Simulation summary

At the r2SCAN level, an interstitial W atom in Si shows a nearest-neighbour W–Si distance, charge state +2 of 2.41 Å, a nearest-neighbour W–Si distance, charge state +1 of 2.40 Å and a nearest-neighbour W–Si distance, charge state 0 of 2.40 Å.